DFT results

1. Ta₃Al (Cmcm, no. 63), (010) slab: LDA surface energy 2.4 J/m²
2. SmAlGe2O7 (P21/c), (010) surface: r2SCAN surface energy 1.2 J/m²
3. Sc₆AsSe₅ (C2/m, no. 12), (131) slab: PBEsol surface energy 0.6 J/m²
4. Ca2Mo3O8 (P-1), (010) surface: r2SCAN+U+rVV10 surface energy 1.1 J/m²
5. Tl2Mn3F8 (Cmmm), (001) surface: r2SCAN+U surface energy 0.5 J/m²
6. Ce3Cu4Ge4 (Immm), (011) surface: r2SCAN surface energy 1.1 J/m²
7. Mg₃Au₆Zn (P2₁/m, no. 11), (001) slab: r2SCAN surface energy 1.0 J/m²
8. cubic Laves phase LaAl2 (Fd-3m), (331) surface: r2SCAN+rVV10 surface energy 1.3 J/m²
9. Ni8GeSi7 (P-1), (1-11) surface, no spin: r2SCAN surface energy 1.7 J/m²
10. Mn5Fe (Cmmm), (021) surface: r2SCAN surface energy 2.0 J/m²
11. CaRh₂O₄ (Pnma, no. 62), (100) slab: r2SCAN surface energy 1.5 J/m²
12. Pr₅Si₄ (P4₁2₁2, no. 92), (001) slab: r2SCAN surface energy 1.0 J/m²